Simulation summary

compound; symmetry; method; result
Y3ScS4; Pm-3m; SevenNet-l3i5 (machine-learned potential); "shear modulus (Hill average) 30.54 GPa; Young's modulus (Hill average) 82.83 GPa; highest zone-centre vibration of the computed cell 321.0 cm⁻¹; Poisson's ratio (Hill average) 0.356; longitudinal speed of sound in a polycrystal 5.528 km/s; transverse speed of sound in a polycrystal 2.615 km/s"
ZrAgGa; P63/mmc; PET-OMat-S (machine-learned potential); "shear modulus (Hill average) 45.20 GPa; Young's modulus (Hill average) 118.2 GPa; elastic constant C11 197.8 GPa; elastic constant C12 68.12 GPa; elastic constant C13 81.35 GPa; elastic constant C33 106.5 GPa"
TiRu7; Fm-3m; PET-OMat-S (machine-learned potential); "shear modulus (Hill average) 126.2 GPa; Young's modulus (Hill average) 325.7 GPa; elastic constant C11 367.0 GPa; elastic constant C12 206.1 GPa; elastic constant C44 170.6 GPa; Poisson's ratio (Hill average) 0.291"
Au2Ag3; I4/mmm; EAM (force field); "shear modulus (Hill average) 33.63 GPa; Young's modulus (Hill average) 92.36 GPa; energy relative to the R-3m structure 7.42 meV/atom; Poisson's ratio (Hill average) 0.373; longitudinal speed of sound in a polycrystal 3.424 km/s; transverse speed of sound in a polycrystal 1.541 km/s"